DFT results

Formula  Case  Method  Remark  Core-level O 1s binding energy (from the vacuum level of the adsorbate-free surface, calibrated to one measured line) [eV]  Core-level O 1s binding-energy shift (relative to the substrate's own line) [eV]  Initial-state part of the O 1s shift (relative to the substrate's own line) [eV]  Final-state (screening) part of the O 1s shift (relative to the substrate's own line) [eV]
α-cristobalite SiO2(101) with 4.9 single silanols per nm²  O atom (in C6H19BHfN3O2; bonded to H and B; accepting an H bond from O) of the adsorbed product of the step B-O-H* + Hf(NMe2)4 → B-O-Hf(NMe2)3* + HNMe2 (earlier: BCl3 binds at O-H and loses Cl as HCl, then H2O replaces the grafted group's Cl with OH, releasing HCl (twice)), coverage 0.61 per nm²  r2SCAN ΔSCF on r2SCAN+rVV10 geometries  its lab check passed, but had no case like this; the product may have lower forms  538.84  0.87  0.36  0.51